Computed values

crystal  symmetry  theory  B_Reuss at room temperature at the r2SCAN+U level [GPa]
ilmenite-type NiMnO3  #148  r2SCAN+U, Reuss's bound at 300 K  196.1
nickel orthotitanate (Ni2TiO4)  #227  r2SCAN+U, Reuss's bound at 300 K  188.8
CuBe3AlO5  R3m  r2SCAN+U, Reuss's bound at 300 K  198.1
FeAlTiO5  Cmc21  r2SCAN+U, Reuss's bound at 300 K  193.4